Simulation summary

We ran MACE-MPA-0 (machine-learned potential) on SrGdO<sub>4</sub> [Cm] and found that its atomic volume is 16 Å^3/atom.
We ran AM05 on Ti<sub>5</sub>Ga [Cmmm] (+3% uniaxial deformation along [001]) and found that its atomic volume is 16 Å^3/atom.
When HfPdCuIn [F-43m] is calculated with mBEEF, the calculated band gap is 0.0 eV.
We ran DFT (LDA) on Mg3GeC2N6 [C2/m] and found that its mean electronic dielectric constant ε<sub>∞</sub> is 4.248 and its long-wavelength index of refraction (isotropic average) is 2.061.
We ran DFT (r2SCAN) on TaRu<sub>5</sub> [Cmmm] and found that its E<sub>form</sub> is -0.1 eV per atom.
When Sr2AuO2Br [R-3m] is calculated with BLYP, the static ε<sub>r</sub> is 9.
We ran PET-OMat-S (machine-learned potential) on ordered Cs<sub>2</sub>Se<sub>0.5</sub>Te<sub>0.5</sub> [R-3m] and found that its atomic volume is 56 Å^3/atom.
We ran hybrid DFT (HSE06) on ZnSiO<sub>3</sub> ilmenite ([1-100] axis strained by -2.25%, remaining dimensions unchanged) and found that its calculated band gap is 6.2 eV.
When In3AlPAs3 [Pmm2] (at 2 GPa) is calculated with PET-MAD-S 1.6 (machine-learned potential), the atomic volume is 25 Å^3/atom.
We ran hybrid DFT (HSE06) on BeZn<sub>2</sub>S<sub>2</sub>Se [I-4m2] and found that its calculated band gap is 3.6 eV.
When ordered SrS<sub>0.8</sub>Se<sub>0.2</sub> [C2/m] is calculated with DFT (PBEsol) (remark: without LO-TO splitting), the highest phonon wavenumber at q = 0 (without LO–TO splitting) is 237 cm-1.
We ran SCAN on La<sub>3</sub>Zn<sub>2</sub>Al [P4/mmm] and found that its density of states N(E) averaged over approximately E<sub>F</sub> ± 0.2 eV is 0.998 states/eV per atom.